DFT results

Q: What does r2SCAN+D3(BJ) give for Sc2Bi2Sb2Te9 [Cm]?
A: The mean electron effective mass is 1.02 m_e.

Task: estimate the PBEsol result for Sr3GeO [Pnma] (+1.5% biaxial strain in the (001) plane, other dimensions held).
Answer: mean electron effective mass 0.14 m_e

Task: estimate the r2SCAN result for monoclinic BiCaSe$_{2}$Br [C2/m, No. 12] (-0.75% biaxial strain in the (001) plane).
Answer: mean electron effective mass 0.32 m_e

Q: What does BEEF-vdW give for hexagonal CsBrF$_{2}$ [P6$_{3}$/mmc, No. 194]?
A: The mean electron effective mass is 1.25 m_e.

Q: What does LDA give for Na2BaNb2O7 [I4/mmm]?
A: The mean electron effective mass is 0.39 m_e.

Task: estimate the HSE06+D3(BJ) result for monoclinic C$_{2}$H$_{6}$Zn [P2$_{1}$/c, No. 14].
Answer: mean electron effective mass 1.05 m_e

Task: estimate the SCAN result for monoclinic Al$_{3}$InBAs$_{5}$ [Cm, No. 8].
Answer: mean electron effective mass 0.40 m_e

Q: What does rev-vdW-DF2 give for trigonal SnZrS$_{2}$Se$_{2}$ [P3m1, No. 156]?
A: The mean electron effective mass is 0.42 m_e.

Q: What does mTASK give for monoclinic Ta$_{2}$SrSb$_{2}$O$_{11}$ [Cm, No. 8]?
A: The mean electron effective mass is 0.57 m_e.

Task: estimate the rev-vdW-DF2 result for trigonal Ti$_{3}$S$_{5}$Te [P31m, No. 157] (on the lattice of Hf3S5Te) (remark: doubtful: the gap is so narrow that the bands may be inverted).
Answer: mean electron effective mass 1.29 m_e

Task: estimate the PBEsol result for monoclinic ordered Mg$_{0.25}$Hg$_{0.25}$Zn$_{0.5}$Te$_{0.25}$Se$_{0.75}$ [Cc, No. 9].
Answer: mean electron effective mass 0.07 m_e

Q: What does PBEsol give for CuGaSeS [P-4]?
A: The mean electron effective mass is 0.08 m_e.

Q: What does rMS-RPBEl give for orthorhombic Li$_{3}$PSe$_{4}$ [Pmn2$_{1}$, No. 31] (-2.4% biaxial strain in the (010) plane) (remark: doubtful)?
A: The mean electron effective mass is 0.68 m_e.

Q: What does LDA give for HfSn4Se10 [P-3m1] (+1% biaxial strain in the (0001) plane)?
A: The mean electron effective mass is 0.38 m_e.

Q: What does r2SCAN give for orthorhombic lutetium tantalum oxide LuTaO$_{4}$ [Cmc2$_{1}$, No. 36]?
A: The mean electron effective mass is 1.63 m_e.

Q: What does PBEsol give for rhombohedral tin bismuth hafnium oxide SnBi$_{2}$HfO$_{6}$ [R3, No. 146]?
A: The mean electron effective mass is 0.71 m_e.